Computed values

r2SCAN+rVV10 gives a surface Si atom (bonded to 3 Si, and to Cl of the adsorbate; 0.2 Å above the adsorbate-free surface's top heavy atom) beside reacted SiH2Cl2 (split into ClH2Si (on Si) and Cl (on Si)) on unpassivated Si(111) surface in the 2×2 adatom–rest-atom structure (surface concentration Γ = 0.65 nm⁻²) (remark: the real surface's full reconstruction is left out; other products may be lower) a bond length Si-Si of 2.46 Å and a bond length Si-Cl (to the adsorbate) of 2.07 Å.